First-principles data

AsB3P2 [Cmc21, No. 36] by PBEsol -> hole effective mass (harmonic mean over directions) 0.337 mₑ, VRH shear modulus G 150.9 GPa, Young's modulus E in the Hill approximation 344.5 GPa, Hill-averaged Poisson ratio 0.141, empirical-model Hv 22.79 GPa
B2Co2MnO6 [Pnnm, No. 58] by PBE+U -> net magnetization 0.1 μ_B/atom
CuSnO2 [P4mm] by rVV10 (remark: doubtful) -> DOS near EF (about ±0.2 eV) 0.358 states/eV per atom
HfO2 [Pca21, No. 29], biaxial ε∥ = +0.75%, (001) plane by PBE -> theoretical direct band gap 4.592 eV; vs experiment: unstrained HfO2 (phase not stated): smallest direct gap 5.9 eV